First-principles data

Calculations on Bi2VTe5 in No. 12 with r²SCAN+rVV10 yield an atomic volume of 32.1 Å³/atom.
With r2SCAN meta-GGA, we obtain for Cr4CoAl2B4 in Immm an atomic volume of 9.3 Å³/atom.
Calculations on MoSn3As6 in No. 4 (no spin) with r²SCAN+rVV10 yield an atomic volume of 21.6 Å³/atom.
With r2SCAN meta-GGA, we obtain for Au3IrOF4 in P-3 an atomic volume of 14.9 Å³/atom.
Calculations on MnRu in No. 221 with r2SCAN meta-GGA yield an atomic volume of 13.4 Å³/atom.
Calculations on Bi3InTe6 in No. 156 (no spin) with r²SCAN+rVV10 yield an atomic volume of 35.6 Å³/atom.
With r²SCAN+rVV10, we obtain for WRh3As5 in No. 14 an atomic volume of 16.4 Å³/atom.
Calculations on Sr4O2(SO4)S in No. 2 with r2SCAN meta-GGA yield an atomic volume of 17.3 Å³/atom.
Calculations on Sc2Ge2TeF13 in No. 2 with r²SCAN+rVV10 yield an atomic volume of 15.2 Å³/atom.
With r2SCAN meta-GGA, we obtain for Sc2GeTe in No. 166 an atomic volume of 23.4 Å³/atom.
With r2SCAN meta-GGA, we obtain for Ba2Zn3Se5 in Cmc21 an atomic volume of 29.2 Å³/atom.
With r²SCAN+rVV10, we obtain for YAl3Te6 in No. 10 (no spin) an atomic volume of 33.1 Å³/atom.